YBi17Sc6O36 (P1, #1) by r²SCANh → total magnetic moment per atom 0.00 Bohr magnetons per atom
Sc2Zr3N4 (P-3m1, #164) by DFT (r2SCAN) (remark: the magnetic order is undecided) → total magnetic moment per atom 0.05 Bohr magnetons per atom
Ba8Sr8ZrTi15O48 (Imm2, #44) by r²SCANh → total magnetic moment per atom 0.00 Bohr magnetons per atom
MnZn2Ga (P4/mmm, #123) by DFT (r2SCAN) (remark: the magnetic order is undecided) → total magnetic moment per atom 0.78 Bohr magnetons per atom
Ti3V2Si3 (P63/mcm, #193) by DFT (r2SCAN) → total magnetic moment per atom 0.00 Bohr magnetons per atom
lanthanum stannate (La2Sn2O7) (P21/c, #14) by r²SCAN+rVV10 → total magnetic moment per atom 0.00 Bohr magnetons per atom
Mg2Si5N8 (Cc) by DFT (r2SCAN) → total magnetic moment per atom 0.00 Bohr magnetons per atom
Ru5Rh4 (I4/mmm, #139) by DFT (PBEsol) → total magnetic moment per atom 0.00 Bohr magnetons per atom
In2Ir2O7 (Fd-3m, #227) by DFT (r2SCAN) → total magnetic moment per atom 0.18 Bohr magnetons per atom
Ca2Cu2Sn3 (Cmcm) by r²SCAN+rVV10 → total magnetic moment per atom 0.00 Bohr magnetons per atom
chalcopyrite silver indium disulfide (I-42d, #122) by HSE06+D3 → total magnetic moment per atom 0.00 Bohr magnetons per atom
ε-Ag3Sn by r²SCAN+rVV10 → total magnetic moment per atom 0.00 Bohr magnetons per atom
cubic Laves phase CaPt2 by r²SCAN+rVV10 → total magnetic moment per atom 0.00 Bohr magnetons per atom
YFe3Al2 (Cmmm, #65) by DFT (r2SCAN) → total magnetic moment per atom 1.19 Bohr magnetons per atom
K2BeSnTe4 (I-42m, #121) by r²SCAN+rVV10 → total magnetic moment per atom 0.00 Bohr magnetons per atom
Ag24TaSb7S32 (Cm) by r²SCANh → total magnetic moment per atom 0.00 Bohr magnetons per atom